Si₃N₄/Al₀.₂₅Ga₀.₇₅N (polar faces), N atom (bonded to 1 H at 1.01 Å, 1 Al at 1.91 Å and 2 Ga at 1.96 to 1.97 Å; bonded to the added H; 6.1 Å into the Al0.25Ga0.75N from the interface at the N face (000-1) of Al0.25Ga0.75N) at interstitial H (charge +1; 5.1 Å into the Al0.25Ga0.75N from the interface at the N face (000-1) of Al0.25Ga0.75N) in a stack; r2SCAN ΔSCF on HSE06 geometries (remark: atoms' shifts narrowly missed their lab check; one small model of the interface); core-level N 1s binding-energy shift (relative to the mean line inside the Al0.25Ga0.75N without the defect) 1.25 eV
(101) surface of α-cristobalite SiO₂ with a single-silanol density of 4.9 nm⁻², N atom (in C6H17N3Zr; bonded to 2 C and Zr; N-C 1.35 to 1.46 Å, N-Zr 2.10 Å) of the adsorbed product of the step O-Zr(NMe2)3* + H → O-Zr(NMe2)2(NMeCH2)* + H2 (earlier: Zr(NMe2)4 binds at O-H and loses NMe2 as HNMe2), coverage 0.61 per nm²; r2SCAN ΔSCF on r2SCAN+rVV10 geometries (remark: not checked against measurements; the product may have lower forms); core-level N 1s binding-energy shift (relative to N bonded to 2 C and Zr in gaseous Zr(NMe2)4) 0.57 eV; initial-state part of the N 1s shift (relative to N bonded to 2 C and Zr in gaseous Zr(NMe2)4) 1.32 eV; final-state (screening) part of the N 1s shift (relative to N bonded to 2 C and Zr in gaseous Zr(NMe2)4) -0.75 eV